Simulation summary

formula, space group, case, functional, remark, result
IrCdRbCl₆, P312, -, DFT-LDA, doubtful, hole mass (harmonic mean over directions) 2.289 m_e
MnSeF, P3m1, -, DFT-LDA, -, lowest optical phonon at the zone centre (negative if imaginary) 157.1 cm⁻¹
CuIrW₂, Cmmm, -, PET-MAD-S 1.6 (machine-learned potential), -, shear modulus (Hill average) 104.3 GPa; Young's modulus (Hill average) 276.9 GPa; Poisson's ratio (Hill average) 0.327; longitudinal speed of sound in a polycrystal 4.751 km/s; transverse speed of sound in a polycrystal 2.408 km/s; elastic Debye temperature 330.4 K
ZnMg₃O₄, P3m1, (0001) plane strained biaxially by -0.75%, r2SCAN meta-GGA, -, computed smallest direct gap 2.695 eV
NiNbGe, I4/mmm, -, DFT (PBEsol), -, "elastic constant C33 367.0 GPa; elastic constant C44 90.21 GPa; Drude plasma energy (mean over directions) 3.009 eV; Drude plasma energy (in the basal plane) 2.662 eV; Drude plasma energy (along c) 3.604 eV; resistivity times mean free path, ρλ (mean over directions) 15.73 10⁻¹⁶ Ω m²"
ZnMgSe₂, R3̄m, -, DFT (PBEsol), -, elastic constant C33 133.0 GPa; elastic constant C44 33.10 GPa; Poisson's ratio (Hill average) 0.292; longitudinal speed of sound in a polycrystal 4.750 km/s; transverse speed of sound in a polycrystal 2.574 km/s; elastic Debye temperature 318.6 K
LuInO2F2, Pc, -, HSE06 hybrid DFT, -, computed band gap 3.67 eV
GaNiMg₄, I422, -, HSE06 hybrid DFT, -, bulk modulus 60 GPa
Sc2Ni2Te, P-6m2, on the lattice of Y2Ni2Te, r2SCAN meta-GGA, -, density of states within about 0.2 eV of the Fermi level 0.981 states/eV per atom; spin polarisation near the Fermi level -14.32 %; largest spin moment on one atom 0.475 μB
PdNiCa₂, Fm3̄m, -, HSE06 hybrid DFT, -, volume 21.2 Å³/atom
Mg₄CdS₄Se, R3m, -, r2SCAN meta-GGA, -, density 2.899 g/cm³; mean distance to the nearest neighbour 2.478 Å; lattice constant a 4.072 Å; lattice constant c 49.88 Å; mean distance from the Mg site to its 4 nearest neighbours 2.474 Å
InAl3N3As, R3m, +1.5% biaxial strain in the (0001) plane, vdW-DF2, -, volume 15.7 Å³/atom